First-principles data

Task: estimate the HSE06 result for the H–vacancy complex (H_i–v_As) in AsGa (charge +1, spin 1/2, about Cs symmetry, nucleus: As with 4 Ga at 2.44 to 2.48 Å, 2.48 Å from the atom with the most spin, mean of 2 alike) (remark: this charge is never the stable one; the isotropic part lacks core polarization; in a test radical the isotropic part was over 25% off the all-electron value).
Answer: isotropic part of the ⁷⁵As hyperfine interaction 68.6 MHz and axial hyperfine interaction parameter b for ⁷⁵As (where A∥ = a + 2b) 11.6 MHz